r²SCAN predicts that Lu2MgNiCd in Cmcm (remark: the magnetic order is undecided) has a magnetization M of 0.0 μB per atom.

PBEsol predicts that Lu2Cu5Zn2S8 in Pm has a heat of formation of -0.9 eV atom⁻¹.